| formula | space group | system | method | result |
|---|---|---|---|---|
| alpha-calcium fluoride | - | [110] axis strained uniaxially by +1% | r2SCAN | energy difference ΔE with respect to the unstrained lattice 0.427 meV atom⁻¹; applied uniaxial stress (σ > 0 for tension) 1.019 GPa |
| ZrTi2TaGe2 | P4mm | - | PBEsol | bulk modulus B 158 GPa |
| LaZnAs | P3m1 | - | HSE06 | DOS within ~0.2 eV of E_F 0.055 states/eV per atom |
| SrCaAu2Zn | Imm2, No. 44 | [001] axis strained uniaxially by -1% | PET-MAD-S 1.6 (machine-learned potential) | min. optical phonon freq. at Γ (imag. as negative) 54.89 cm-1 |